crystal  symmetry  method  formation energy from the elements [eV/atom]
ScLu2F9  R-3, #148  rev-vdW-DF2  -4.0